compound & system & theory & remark & oxygen-17 quadrupolar coupling C_Q [MHz] \\
\hline
a-InGaZnO$_4$ cooled at a rate of 270 × 10¹² K/s & O atom (bonded to 1 In and 2 Ga at 1.86 to 2.07 Å), quenched sample no. 8, free of defects & r2SCAN with semicore states & such values missed their lab check; a learned potential made the glass & 5.62 \\